tetragonal strontium nickel molybdate(100), 5.6 Å thick layer by DFT (PBE) (remark: not the ground state) → surface formation energy 0.7 J/m²
rock-salt AgCl (Fm-3m), (001) surface, 16.3 Å film by DFT (PBE) (remark: doubtful: it includes the strain energy of another functional's geometry) → surface formation energy 0.1 J/m²
gallium bismuthide(100) (P4/nmm), 4.7 Å thick layer by BLYP (remark: doubtful: it includes the strain energy of another functional's geometry) → surface formation energy 0.1 J/m²
ZrTaC2(10-10) (R-3m), 4.6 Å thick layer by SevenNet-0 (machine-learned potential) → surface formation energy 3.5 J/m²
rock-salt calcium telluride(001) (Fm-3m), 12.6 Å thick layer by DFT (PBEsol) → surface formation energy 0.4 J/m²
PtSeTe(11-20) (P3m1), 5.9 Å thick layer by DFT (PBE) → surface formation energy 0.7 J/m²
lutetium tantalate(001) (P2/c), 10.5 Å thick layer by DFT (PBE) → surface formation energy 1.3 J/m²
lanthanum hexaboride(110) (Pm-3m), 14.7 Å thick layer by PET-MAD-S 1.6 (machine-learned potential) → surface formation energy 2.7 J/m²